PbNb2F11 (Ibam, #72) was studied in r2SCAN, where its computed full band gap of the gapped spin channel equals 4.61 eV.
Within r2SCAN, Sc4Hf2Sn3C3 (C2/c) is found to have a (ρλ)_max (worst transport axis) of 95.8 ×10⁻¹⁶ Ω m².
Within r2SCAN, CrGa2 (P4/mmm, #123) is found to have a (ρλ)_max (worst transport axis) of 23.2 ×10⁻¹⁶ Ω m².
Within r2SCAN, Mg4Pd15Sn (P4/mmm, #123) is found to have a formation energy of -0.47 eV atom⁻¹.